Simulation summary

Calculations on an O atom (bonded to 1 In, 1 Ga and 1 Zn; 2.90 Å from the defect) at interstitial H (charge -1; as H on metal; nearest metals In at 1.8 Å, In at 2.0 Å, In at 3.3 Å, Zn at 3.4 Å and Ga at 3.4 Å) in amorphous InGaZnO4 with a low mass density of 5.53 g cm⁻³ with HSE06 on r2SCAN geometries (remark: such values missed their lab check; a learned potential made the glass; usually not the lowest form at this charge; the sign means little, as η is near 1) yield a C_Q(¹⁷O) of -2.90 MHz.